Computed values

- gaseous W(CO)4(py)⁻, doublet, anion of: tetracarbonyl(pyridine)tungsten: ωB97X-D3(BJ) shortest W-C distance (center to ligand) 1.954 Å, longest W-C distance (center to ligand) 2.034 Å, W-N distance 2.143 Å, smallest C-W-C angle 85 degrees, largest C-W-C angle 168 degrees, smallest C-W-N angle 96 degrees